r2SCAN+rVV10 predicts that a Cl atom (bonded to W, and to Ti of the surface; one of 4 alike) of intact adsorbed WCl5 on pristine TiN(100) (θ = 0.86 nm⁻²) has a bond length d(Cl-W) of 2.43 Å, a Cl–Ti(surf) bond length of 2.42 Å and a vertical distance above the highest heavy atom of the adsorbate-free surface of 2.4 Å.
r2SCAN+rVV10 gives a Cl atom (in a molecule with no bond to the surface; bonded to W; one of 6 alike) of intact adsorbed WCl6 on amorphous SiO2 with 4.1 OH per nm² (coverage 0.69 per nm²) (remark: one small patch, and a learned potential made the glass; the surface is metastable, as it has a lower form) a bond length d(Cl-W) of 2.29 Å and a vertical distance above the highest heavy atom of the adsorbate-free surface of 0.6 Å.